Simulation summary

Crystal & Space group & Method & Result \\
\hline
monoclinic PdLaCaGe$_{2}$ & C2/m & r2SCAN & ρλ product along the least favorable axis 53.6 ×10⁻¹⁶ Ω m² \\
monoclinic Al$_{6}$GaHf$_{2}$ & C2/m & r2SCAN & ρλ product along the least favorable axis 27.9 ×10⁻¹⁶ Ω m² \\
tetragonal AuCr$_{2}$V$_{3}$ & P4/mmm & r2SCAN & ρλ product along the least favorable axis 16.3 ×10⁻¹⁶ Ω m²; charge-current spin polarization P$_{j}$ -6 % \\
Zr2V3Mo & R-3m & r2SCAN & ρλ product along the least favorable axis 11.3 ×10⁻¹⁶ Ω m²; charge-current spin polarization P$_{j}$ 5 % \\
Sc2AsP & P63/mmc & r2SCAN & ρλ product along the least favorable axis 68.7 ×10⁻¹⁶ Ω m² \\
orthorhombic PtNiCo & Imm2 & r2SCAN & ρλ product along the least favorable axis 11.9 ×10⁻¹⁶ Ω m²; charge-current spin polarization P$_{j}$ 47 % \\
hexagonal MoSc$_{6}$Sb$_{2}$ & P$\bar{6}$2m & r2SCAN & ρλ product along the least favorable axis 122 ×10⁻¹⁶ Ω m² \\
orthorhombic Pt$_{3}$NiCaB & Cmmm & r2SCAN & ρλ product along the least favorable axis 27.9 ×10⁻¹⁶ Ω m² \\
monoclinic V$_{2}$TaTe$_{6}$ & C2/m & r²SCAN+rVV10 & ρλ product along the least favorable axis 873 ×10⁻¹⁶ Ω m²; charge-current spin polarization P$_{j}$ -63 % \\
tetragonal Pd$_{3}$RhSr$_{2}$Ge$_{4}$ & P$\bar{4}$m2 & r2SCAN & ρλ product along the least favorable axis 42.5 ×10⁻¹⁶ Ω m² \\
orthorhombic Pt$_{2}$Rh$_{3}$Nb$_{3}$ & Pmmm & r2SCAN & ρλ product along the least favorable axis 22.2 ×10⁻¹⁶ Ω m² \\
monoclinic AuPtBa$_{3}$ & C2/m & r2SCAN & ρλ product along the least favorable axis 33.0 ×10⁻¹⁶ Ω m² \\